GaSrZn(11-20) slab in P6_3/mmc, 9.1 Å film by r2SCAN+SOC (remark: doubtful: it includes the strain energy of another functional's geometry) -> surface energy 0.94 J/m²
Co2CuF8Sr(100) slab in Cmmm, 10.2 Å film by DFT (PBEsol) -> surface energy 0.56 J/m²
MoTa(110) slab in I4/mmm, 14.4 Å film by DFT (r2SCAN) -> surface energy 3.47 J/m²
NiRu2Sc3(110) slab in P4/mmm, 6.7 Å film by hybrid DFT (HSE06) (remark: doubtful: it includes the strain energy of another functional's geometry) -> surface energy 2.07 J/m²
AsBaCu(110) slab in I4_1md, 9.4 Å film by PBEsol+U (remark: doubtful: it includes the strain energy of another functional's geometry) -> surface energy 0.62 J/m²
FeS2Tl(100) slab in C2/m, 15.1 Å film by MACE-MPA-0 (machine-learned potential) (remark: not the ground state) -> surface energy 0.10 J/m²
BaLa3(11-20) slab in R-3m, 11.2 Å film by DFT (PBEsol) -> surface energy 0.71 J/m²
AgIn4La5(110) slab in P4/mmm, 5.2 Å film by DFT (PBEsol) -> surface energy 0.81 J/m²
ilmenite-type zinc metastannate(11-20) slab, 8.0 Å film by DFT (r2SCAN) -> surface energy 1.34 J/m²
EuPPd(11-20) slab in P6_3/mmc, 4.1 Å film by MACE-MPA-0 (machine-learned potential) -> surface energy 1.10 J/m²
BaSi2 in C2/m, (010) surface, 8.3 Å film by MS1 (remark: doubtful: it includes the strain energy of another functional's geometry) -> surface energy 0.58 J/m²
AgCoF4(010) slab in Cmmm, 3.6 Å film by r2SCAN+rVV10 (remark: not the ground state; doubtful: it includes the strain energy of another functional's geometry) -> surface energy 0.32 J/m²